Formula & System & Method & Remark & Result \\
\hline
reaction Ti(N(CH3)2)2Cl2* → Ti(CH3NCH2)(N(CH3)2)Cl2* + H* on Si-terminated C54-TiSi2(111) precovered with 13.9 H per nm² & in-plane cell area 1.36 nm² & rev-vdW-DF2 & this method missed its lab check on clean surfaces' barriers; the surface itself rearranges; may include a further rebuilding of the surface & energy barrier for the surface reaction from the adsorbed initial state 1.41 eV; energy of the activated complex relative to the reactant in the gas phase 0.75 eV \\
2H-stacked MoTe$_2$ (P63/mmc) in which vanadium substitutes for 2% of the molybdenum atoms (impurity density 2.6×10²⁰ cm⁻³) & bulk layered structure, periodically repeated neutral impurities, r2SCAN+rVV10 lattice of the pure host, spin-orbit coupling not included & r2SCAN on r2SCAN+rVV10 geometries & not checked against measurements; the mass is rough, as the band is strongly mixed & v$_{doped}$/v$_{undoped}$ (band velocity at the Fermi surface, supercell folding corrected) 0.89 \\
reactant complex of the gas-phase oxidative addition Rh(EtCp)(CO) + HF → RhH(EtCp)F(CO) & spin singlet & r2SCAN-D4//ωB97X-D3(BJ) & not checked against measurements & H − H(separated reactants) at 298 K -37.2 kJ/mol \\
an NbOI2-type monolayer of NbOF2 & relaxed from a polar start & HSE06 on r2SCAN+rVV10 geometries & not checked against measurements; another form is lower than the polar one & valence band maximum relative to the vacuum above (at X) -7.032 eV; conduction band edge at Y with respect to the vacuum level above the slab -5.574 eV \\